Calculated properties

When the reaction Hf(OtBu)4 → C16H35HfO4* + H* (by C-H scission; Hf(OtBu)4 = tetrakis(tert-butoxo)hafnium) at a full inhibitor layer of butylphosphonic acid (bound by BuPO3H2 → PC4H10O3* + ½ H2; 5.4 per nm²) on clean tungsten (110) surface (1.48 nm² surface unit cell, gas-phase pressure of 10 Pa) is calculated with transition-state theory on optB88-vdW//r²SCAN+rVV10 (remark: not checked against measurements; a surface atom is drawn up, over an unknown barrier; from a constrained structure, not a true saddle; the final products' energy is unknown; with estimated vibrations), the log10(r_net / s⁻¹) per site at 150 °C, competing reactions neglected is -86.1, the log10(r_net / s⁻¹) per site at 250 °C, competing reactions neglected is -71.1 and the log10(r_net / s⁻¹) per site at 350 °C, competing reactions neglected is -60.8.
When the reaction OH* + Hacac → acac* + H2O (Hacac = acetylacetone (enol)) on β-Si3N4(0001) with 6.0 OH and 6.0 NH per nm² (1.50 nm² cell, gas at 10 Pa) is calculated with transition-state theory on r²SCAN+rVV10 (remark: this method missed its lab check on sticking probabilities; the slab has a lower form), the log10(r_net / s⁻¹) per site at 150 °C, competing reactions neglected is -17.5, the log10(r_net / s⁻¹) per site at 250 °C, competing reactions neglected is -14.5, the log10(r_net / s⁻¹) per site at 350 °C, competing reactions neglected is -12.4 and the log10(r_net / s⁻¹) per site at 450 °C, competing reactions neglected is -10.8.
We ran transition-state theory on rev-vdW-DF2//r²SCAN+rVV10 on the reaction HfCl4 → HfCl3* + Cl* (opening one of the surface's Si-O bonds) on α-cristobalite SiO2(101) surface with 4.9 Si-H groups per nm² (1.63 nm² surface unit cell, gas-phase pressure of 10 Pa) (remark: this method missed its lab check on sticking probabilities; the product can fall back, so it assumes a further step that takes 1 s; with estimated vibrations) and found that its log10(r_net / s⁻¹) per site at 150 °C, competing reactions neglected is -23.3, its log10(r_net / s⁻¹) per site at 250 °C, competing reactions neglected is -21.5, its log10(r_net / s⁻¹) per site at 350 °C, competing reactions neglected is -20.2 and its log10(r_net / s⁻¹) per site at 450 °C, competing reactions neglected is -19.3.
When the reaction Ru(EtCp)2 → C14H17Ru* + H* (by C-H scission; Ru(EtCp)2 = bis(ethylcyclopentadienyl)ruthenium) at a full inhibitor layer of iodoethane (bound by EtI → C2H4* + I* + ½ H2; 2.5 per nm²), less one molecule per cell, on clean ruthenium (0001) surface (1.57 nm² surface unit cell, gas-phase pressure of 10 Pa) is calculated with transition-state theory on r²SCAN+rVV10 (remark: not checked against measurements; assumes that the H is carried off; with estimated vibrations), the log10(r_net / s⁻¹) per site at 150 °C, competing reactions neglected is 4.2, the log10(r_net / s⁻¹) per site at 250 °C, competing reactions neglected is 4.1 and the log10(r_net / s⁻¹) per site at 350 °C, competing reactions neglected is 4.1.
When the reaction FC6H4NH2 → C6H5FN* + H* (by N-H scission) on amorphous Al2O3 surface with an OH density of 7.2 nm⁻² (1.11 nm² surface unit cell, gas-phase pressure of 10 Pa) is calculated with transition-state theory on rev-vdW-DF2//r²SCAN+rVV10 (remark: this method missed its lab check on sticking probabilities; one patch of a glass that a learned potential made; the product can fall back, so it assumes a further step that takes 1 s; the slab has a lower form; with estimated vibrations), the log10(r_net / s⁻¹) per site at 150 °C, competing reactions neglected is -10.0, the log10(r_net / s⁻¹) per site at 250 °C, competing reactions neglected is -10.8, the log10(r_net / s⁻¹) per site at 350 °C, competing reactions neglected is -11.5 and the log10(r_net / s⁻¹) per site at 450 °C, competing reactions neglected is -11.9.